Simulation summary

1. ordered Sn$_{0.4}$Si$_{0.6}$O$_2$ (C2), in the Ge$_2$Si$_3$O$_{10}$ lattice: r2SCAN meta-GGA m$_e$* 0.87 m_e
2. Ba$_2$CaWO$_6$ (Fm$\bar{3}$m): GLLB-SC m$_e$* 1.18 m_e
3. WSeS, 2D sheet, +2.25% uniaxial strain along the shortest lattice vector, other dimensions fixed: LAK m$_e$* 0.30 m_e
4. InAlO$_3$ (R3): AM05 m$_e$* 0.26 m_e